DFT results

compound	space group	functional	remark	energy of mixing from Sn4S5Se3 and Sn4S5Te3 in the Cm structure [meV/atom]
ordered SnS$_{1.25}$Te$_{0.25}$Se$_{0.5}$	No. 8	PBE	doubtful: it includes the strain energy of another functional's geometry	6.023